Calculated properties

Pd6GeSi2 [P-62m], +3% biaxial strain in the (0001) plane
functional: DFT-r2SCAN
remark: doubtful
elastic strain energy: 6.425 meV/atom

TiO2 [P6422, no. 181], -3% biaxial strain in the (0001) plane, other dimensions held
functional: DFT-PBEsol
elastic strain energy: 18.30 meV/atom
average in-plane normal stress (+ tensile, − compressive): -4.936 GPa

quartz (SiO2) [P3221, no. 154], +2.4% uniaxial strain along [0001], other dimensions held
functional: Tersoff (force field)
elastic strain energy: 2.543 meV/atom
longitudinal stress in uniaxial tension (+) or compression (−): 2.514 GPa

Pb4Sb2S5Te2 [R-3m], -2.4% uniaxial strain along [1-100], other dimensions held
functional: vdW-DF-cx
elastic strain energy: 4.871 meV/atom
longitudinal stress in uniaxial tension (+) or compression (−): -2.378 GPa

TiNbN2 [P-6m2, no. 187], +3% uniaxial strain along [0001], other dimensions held
functional: PET-OMAD-S (machine-learned potential)
elastic strain energy: 14.01 meV/atom
longitudinal stress in uniaxial tension (+) or compression (−): 15.02 GPa

FePtNi2 [P2/m], +2.25% biaxial strain in the (010) plane, other dimensions held
functional: MACE-MPA-0 (machine-learned potential)
elastic strain energy: 16.80 meV/atom
average in-plane normal stress (+ tensile, − compressive): 8.860 GPa

cuprite (Cu2O), +2.4% biaxial strain in the (110) plane, other dimensions held
functional: MACE-MPA-0 (machine-learned potential)
elastic strain energy: 10.22 meV/atom
average in-plane normal stress (+ tensile, − compressive): 4.846 GPa

PbI2, two-dimensional (2D) nanosheet, +1% biaxial strain in its plane
functional: PBE+D3(BJ)
elastic strain energy: 0.777 meV/atom
average in-plane stress (tensile positive): 0.205 N/m

HgGeSe2 [Pmn21, no. 31], -2.4% biaxial strain in the (001) plane
functional: DFT-PBEsol
remark: doubtful
elastic strain energy: 4.600 meV/atom

ordered ZrGe0.5Si0.5O4 [I-4, no. 82], +1.6% uniaxial strain along [100], other dimensions held
functional: rigid-ion Morse (force field)
elastic strain energy: 3.981 meV/atom
longitudinal stress in uniaxial tension (+) or compression (−): 7.655 GPa

CuAu-ordered GaSb0.5As0.5, +2.25% biaxial strain in the (100) plane
functional: DFT-PBE
remark: doubtful: it includes the strain energy of another functional's geometry
elastic strain energy: -3.070 meV/atom

ordered Sn0.25Si0.75O2 [Immm, no. 71], -3% biaxial strain in the (010) plane
functional: rigid-ion Morse (force field)
elastic strain energy: 28.18 meV/atom
average in-plane normal stress (+ tensile, − compressive): -17.01 GPa

CoNi4Si10 [I4/m, no. 87], -2% biaxial strain in the (001) plane
functional: DFT-PBEsol
remark: doubtful
elastic strain energy: 7.850 meV/atom

β-PtAl, +1.5% biaxial strain in the (001) plane
functional: PET-OMAD-S (machine-learned potential)
elastic strain energy: -3.028 meV/atom
average in-plane normal stress (+ tensile, − compressive): -2.870 GPa

NaTl [Fd-3m, no. 227], +3% biaxial strain in the (110) plane, other dimensions held
functional: PET-MAD-S 1.6 (machine-learned potential)
elastic strain energy: 6.426 meV/atom
average in-plane normal stress (+ tensile, − compressive): 1.208 GPa

Ba3ZrSn2O9 [Cmmm, no. 65], -2.25% biaxial strain in the (001) plane, other dimensions held
functional: SevenNet-0 (machine-learned potential)
elastic strain energy: 17.40 meV/atom
average in-plane normal stress (+ tensile, − compressive): -8.784 GPa

ThTc2Si2 [I4/mmm, no. 139], +1.6% biaxial strain in the (001) plane, other dimensions held
functional: optB86b-vdW
remark: doubtful
elastic strain energy: 9.021 meV/atom

ordered Si0.5Ge0.25Sn0.25 [R3m, no. 160], +2.4% uniaxial strain along [1-100], other dimensions held
functional: GFN1-xTB (tight binding)
elastic strain energy: 4.618 meV/atom
longitudinal stress in uniaxial tension (+) or compression (−): 2.374 GPa

HfTiCo3GeSi3 [Pm, no. 6], +4.5% shear strain between [010] and [001]
functional: MACE-MPA-0 (machine-learned potential)
remark: doubtful: it relaxed to a cell whose proportions differ from the given one's by over 8%
elastic strain energy: 5.807 meV/atom
tangential stress: 3.011 GPa

LiZnSb [P63mc], +1.2% uniaxial strain along [010]
functional: DFT (LDA)
elastic strain energy: 0.625 meV/atom
longitudinal stress in uniaxial tension (+) or compression (−): 0.981 GPa
direction-averaged hole mass mh (harmonic mean): 0.125 m₀

ordered W0.5Mo0.5N [Imm2, no. 44], -2% uniaxial strain along [100]
functional: PET-OMAD-S (machine-learned potential)
elastic strain energy: 4.903 meV/atom
longitudinal stress in uniaxial tension (+) or compression (−): -8.105 GPa

β-Si3N4, +1% biaxial strain in the (0001) plane
functional: PET-OMat-S+D3(BJ) (machine-learned potential)
elastic strain energy: 3.519 meV/atom
average in-plane normal stress (+ tensile, − compressive): 5.339 GPa

wadsleyite (Mg2SiO4) [Imma, no. 74], -1% uniaxial strain along [001]
functional: DFT-PBEsol
elastic strain energy: 0.706 meV/atom
longitudinal stress in uniaxial tension (+) or compression (−): -2.232 GPa

ordered Sn0.125Si0.875C [P3m1, no. 156], +1.5% uniaxial strain along [11-20]
functional: GFN1-xTB (tight binding)
elastic strain energy: 2.748 meV/atom
longitudinal stress in uniaxial tension (+) or compression (−): 5.080 GPa